With DD-RSH-CAM, we obtain for K6TeS2 [Immm] a calculated DD-RSH-CAM band gap of 4.24 eV.

Calculations on W3O8(SO4) [P2_1/c] with DD-RSH-CAM yield a calculated DD-RSH-CAM band gap of 3.51 eV.

With DD-RSH-CAM, we obtain for Cs3Li2SiSe2 [P-42m] a calculated DD-RSH-CAM band gap of 2.72 eV.

With DD-RSH-CAM, we obtain for Cs3TlPb4O6 [P2_1/m] a calculated DD-RSH-CAM band gap of 4.24 eV.